DFT results

We ran r2SCAN on O vacancy near the amorphous Al2O3/amorphous InGaZn4O7 interface (at a depth of 6.4 Å in amorphous InGaZn4O7 from interface 1, with 1 Ga, 1 In and 2 Zn nearest neighbors) (remark: one site in one model; one charge is only metastable; the glass itself may hold the carrier; not converged with the cell's size; a lower structure may be missing; the same calculation in HSE06 missed its lab check) and found that its (+2/+1) charge transition level above the a-InGaZn4O7 VBM is 1.51 eV.